| Compound | Symmetry | System | Theory | Remark | Result |
|---|---|---|---|---|---|
| LiIn₃P₂Te₂ | P4̄m2 | - | WC | - | computed smallest direct gap 0.699 eV |
| MnNi7 | Cmmm | on the lattice of MnPd7 | WC | - | net moment 1.07 μB per atom |
| ZrSi₆C₃Ge₄ | Cm | - | GGA-PBEsol | - | density of states within about 0.4 eV of the Fermi level 0.235 states/eV per atom |
| AgCuZnGeTe₄ | I4̄ | +1% biaxial strain in the (001) plane | r²SCAN | - | computed band gap 0.00 eV |
| Zr₈Ir₅RhFe₂ | Cm | - | PET-OMat-S (machine-learned potential) | without LO-TO splitting | top optical phonon 219 cm⁻¹ |
| CoIn₂ | Fddd | at 7.5 GPa | HSE | - | computed band gap 0.00 eV |
| Sc₂InTe | P6₃/mmc | - | PET-OMat-S (machine-learned potential) | - | volume 25.7 Å³ per atom |
| SnGeSi₄N₈ | I4̄ | - | GFN1-xTB (tight binding) | - | transverse speed of sound in a polycrystal 4.015 km/s; elastic Debye temperature 597.5 K |
| KCN | R3m | at 10 GPa | TM | - | mean electron mass 0.71 electron masses |
| C12H10Cl2HgN2O4 | P-1 | - | DD-PBE0 | - | computed smallest direct gap 5.238 eV |
| Ni9AlSn2 | I4/mmm | I4/mmm order with 56% unlike pairs | r²SCAN | - | volume 12.1 Å³ per atom |
| LiHf2Cl6 | P-31m | - | LDA | - | volume 19.9 Å³ per atom |
| MgTiCl₆ | R3̄ | - | SevenNet-l3i5 (machine-learned potential) | - | elastic constant C44 21.07 GPa; Poisson's ratio (Hill average) 0.170; longitudinal speed of sound in a polycrystal 4.092 km/s; transverse speed of sound in a polycrystal 2.581 km/s; elastic Debye temperature 295.0 K |
| MoIr₅Si₄ | P4/mmm | - | GGA-PBEsol | - | density 14.59 g/cm³; mean distance to the nearest neighbour 2.570 Å; lattice constant a 2.787 Å; lattice constant c 17.13 Å; mean distance from the Ir site to its first shell of neighbours 2.666 Å |
| Co5Au | Cmmm | - | r²SCAN | - | net moment 1.54 μB per atom |
| Ga₂Al₂BAs₅ | Cm | Cm order with 58% unlike pairs | HSE | - | volume 20.7 Å³ per atom |